First-principles data

cubic SrMg4Sc (space group F-43m), +2.4% uniaxial strain parallel to [110] / r2SCAN / lowest optical-branch frequency at the BZ center (negative for an imaginary mode) 110.3 cm^-1